ScMnH5 in C2/c | DFT-PBEsol | average distance from the H site to its 2 nearest neighbors: 1.735 Å